Simulation summary

Ba6Mg23 (space group Fm-3m) was studied in r2SCAN, where its magnetic moment at the Ba site equals 0.03 μ_B.
Np3Te4 (space group I-43d) was studied in r²SCAN+rVV10, where its magnetic moment at the Np site equals 4.01 μ_B and its magnetic moment at the Te site equals -0.07 μ_B.
FeNi3Al (space group C2/m) was studied in r2SCAN, where its magnetic moment at the Fe site equals 2.84 μ_B and its magnetic moment at the Al site equals -0.05 μ_B.
Within r2SCAN, CoPd2Pt2 (space group I4/mmm) is found to have a magnetic moment at the Co site of 2.29 μ_B, a magnetic moment at the Pd site of 0.23 μ_B and a magnetic moment at the Pt site of 0.37 μ_B.
Within r2SCAN, Ba4PuRu3O12 (space group R-3m) is found to have a magnetic moment at the Pu site of 3.33 μ_B.
Within r²SCAN+rVV10, CaEu2AsBr3 (space group P4/mmm) is found to have a magnetic moment at the Eu site of 6.85 μ_B and a magnetic moment at the As site of -0.08 μ_B.
Within r2SCAN, Eu2FeH6 (space group Fm-3m) is found to have a magnetic moment at the Eu site of 6.72 μ_B.
LiV4OF11 (space group P1) was studied in r²SCAN+U, where its magnetic moment at the O site equals -0.14 μ_B.
Within r²SCAN+U, CuFe2O4 (space group P4_122) is found to have a magnetic moment at the Cu site of 0.63 μ_B.
Mn3GaN (space group Pm-3m) was studied in r2SCAN, where its magnetic moment at the Ga site equals -0.08 μ_B.
VNi4Pt (space group F-43m) was studied in r2SCAN, where its magnetic moment at the V site equals -0.49 μ_B, its magnetic moment at the Ni site equals 0.40 μ_B and its magnetic moment at the Pt site equals 0.06 μ_B.
Ba2EuTaO6 (space group R-3) was studied in r2SCAN, where its magnetic moment at the Eu site equals 5.92 μ_B.
YTaFe4 (space group F-43m) was studied in r2SCAN, where its magnetic moment at the Y site equals -0.36 μ_B, its magnetic moment at the Ta site equals -1.06 μ_B and its magnetic moment at the Fe site equals 2.53 μ_B.
Ce5CmN6 (space group C2/m) was studied in r2SCAN, where its magnetic moment per Cm site equals 6.48 μ_B.
K4MnSc3Te8 (space group R-3m) was studied in r²SCAN+rVV10, where its magnetic moment at the Mn site equals 4.24 μ_B.
Within r²SCAN+rVV10, C8H16Br2CuN8O2 (space group P2_1/c) is found to have a magnetic moment at the Cu site of 0.58 μ_B and a magnetic moment at the Br site of 0.10 μ_B.